DFT results

Task: estimate the DFT-r2SCAN result for NaRuAlH6 (F-43m, no. 216) (remark: the crystal is unstable).
Answer: average H2 desorption energy for complete release -0.28 eV per molecule

Q: What does r²SCAN+U give for MnSi2B2O8 (P-1, no. 2)?
A: The mean atomic volume is 9.9 Å³/atom.